First-principles data

When Ta2WMo2 [Fmmm] (-0.8% uniaxial strain along [001]) is calculated with DFT-PBEsol, the d$_{max}$ from Mo to its first coordination shell is 3.195 Å and the mean strain normal to the load axis is 0.275 %.
When TaW3Mo2 [Cm] (-2% uniaxial strain along [010]) is calculated with DFT-r2SCAN, the d$_{max}$ from Mo to its first coordination shell is 2.783 Å and the mean strain normal to the load axis is 0.644 %.
We ran PBE+D3(BJ) on MoReP$_2$Cl$_2$ [Cm, monoclinic] (ε$_{biax}$ = -1.5% in the (100) plane) and found that its d$_{max}$ from Mo to its first coordination shell is 2.488 Å and its out-of-plane strain ε$_⊥$ for the (100) orientation is 0.987 %.
We ran DFT-PBE on TaMo2 [Fmmm] and found that its d$_{max}$ from Mo to its first coordination shell is 3.238 Å.
When Ta$_2$WMo$_3$C$_6$ [Cm, monoclinic] (+4.5% uniaxial deformation along [001]) is calculated with DFT-PBE, the d$_{max}$ from Mo to its first coordination shell is 2.517 Å and the mean strain normal to the load axis is -1.089 %.
When WMoIrPt [Pmm2, orthorhombic] (-1% uniaxial deformation along [001]) is calculated with DFT-r2SCAN, the d$_{max}$ from Mo to its first coordination shell is 2.784 Å and the mean strain normal to the load axis is 0.234 %.
When NbMo5 [Cmmm] (+2% biaxial strain in the (001) plane) is calculated with DFT-PBEsol, the d$_{max}$ from Mo to its first coordination shell is 3.213 Å and the out-of-plane strain ε$_⊥$ for the (001) orientation is -1.830 %.
When MoReS$_2$Se$_2$ [Cm, monoclinic] (ε$_{biax}$ = +0.8% in the (100) plane) is calculated with PBE+D3(BJ), the d$_{max}$ from Mo to its first coordination shell is 2.580 Å and the out-of-plane strain ε$_⊥$ for the (100) orientation is -0.586 %.
When NbWMo$_3$ [Fmm2, orthorhombic] (ε$_{biax}$ = +1% in the (001) plane) is calculated with DFT-PBEsol, the d$_{max}$ from Mo to its first coordination shell is 3.201 Å and the out-of-plane strain ε$_⊥$ for the (001) orientation is -0.910 %.
When Ti$_5$MoIr$_6$ [Pm, monoclinic] (ε$_{biax}$ = +1.5% in the (010) plane) is calculated with DFT-PBEsol, the d$_{max}$ from Mo to its first coordination shell is 3.095 Å and the out-of-plane strain ε$_⊥$ for the (010) orientation is -1.308 %.
We ran DFT-r2SCAN on TaNbMo4P6 [Cm] (-3% biaxial strain in the (100) plane) and found that its d$_{max}$ from Mo to its first coordination shell is 2.461 Å and its out-of-plane strain ε$_⊥$ for the (100) orientation is 2.901 %.
When TiTa$_3$Mo$_4$ [Cmm2, orthorhombic] is calculated with DFT-r2SCAN, the d$_{max}$ from Mo to its first coordination shell is 3.239 Å.
When WMo2Si6 [C222] (-4.5% biaxial strain in the (001) plane) is calculated with DFT-PBE, the d$_{max}$ from Mo to its first coordination shell is 2.614 Å and the out-of-plane strain ε$_⊥$ for the (001) orientation is 3.095 %.
When molybdenum sulfoselenide [C2/m, monoclinic] (ε$_{biax}$ = +1% in the (100) plane) is calculated with r2SCAN+D3(BJ), the d$_{max}$ from Mo to its first coordination shell is 2.537 Å and the out-of-plane strain ε$_⊥$ for the (100) orientation is -0.439 %.
When WMo3S8 [Pmm2] (+1% biaxial strain in the (010) plane) is calculated with r2SCAN+rVV10, the d$_{max}$ from Mo to its first coordination shell is 2.420 Å and the out-of-plane strain ε$_⊥$ for the (010) orientation is -0.412 %.
When Mo$_7$CrN$_8$ [Pmm2, orthorhombic] (ε$_{biax}$ = +2.4% in the (001) plane) is calculated with DFT-PBEsol, the d$_{max}$ from Mo to its first coordination shell is 2.248 Å and the out-of-plane strain ε$_⊥$ for the (001) orientation is -1.566 %.
When WMo2N3 [Cmc21] (+1.5% biaxial strain in the (001) plane) is calculated with DFT-r2SCAN, the d$_{max}$ from Mo to its first coordination shell is 2.214 Å and the out-of-plane strain ε$_⊥$ for the (001) orientation is -0.897 %.